Crystal & Case & Method & Result \\
\hline
CuAu-I Ga0.5Al0.5As & Pt_Ga, chemically ordered alloy & DD-RSH-CAM & distance from the Pt atom to its nearest neighbour, As (charge +2) 2.40 Å; displacement of the Pt atom from the lattice site (charge +2) 0.05 Å; distance from the Pt atom to its nearest neighbour, As (charge +1) 2.42 Å; displacement of the Pt atom from the lattice site (charge +1) 0.01 Å; distance from the Pt atom to its nearest neighbour, As (charge 0) 2.42 Å; displacement of the Pt atom from the lattice site (charge 0) 0.11 Å \\
cubic GaAs & Pt_Ga & r²SCAN & distance from the Pt atom to its nearest neighbour, As (charge 0) 2.41 Å; displacement of the Pt atom from the lattice site (charge 0) 0.13 Å; distance from the Pt atom to its nearest neighbour, As (charge -2) 2.40 Å; displacement of the Pt atom from the lattice site (charge -2) 0.07 Å \\